First-principles data

Task: estimate the RPBE result for LuScAl2O6 [I-42m].
Answer: volume 10.0 Å³/atom